Simulation summary

## cubic Zn₆Si₅O₁₆ in I4̄3m
r²SCAN results
ΔH_f: -2.36 eV atom⁻¹

## Ta7S in P4/nmm
r2SCAN+D4 results
ΔH_f: -0.27 eV atom⁻¹

## orthorhombic W₃Mo₅ in Pmm2
r²SCAN results
ΔH_f: 0.00 eV atom⁻¹

## NaBa4Lu3H6O6 in R-3
r²SCAN results
ΔH_f: -2.09 eV atom⁻¹

## MnFe3Ga in P21/m
r²SCAN results
ΔH_f: -0.04 eV atom⁻¹

## hexagonal burnt lime (CaO) in P6₃/mmc
r²SCAN results
ΔH_f: -3.18 eV atom⁻¹
experimental value: CaO (rock salt, Fm-3m): formation enthalpy -151.7 kcal/mol

## monoclinic Zr₄N₅ in C2/m, non-spin-polarized
r²SCAN results
ΔH_f: -1.74 eV atom⁻¹

## trigonal ZnBe₃Te₄ in P3m1
r²SCAN results
ΔH_f: -0.46 eV atom⁻¹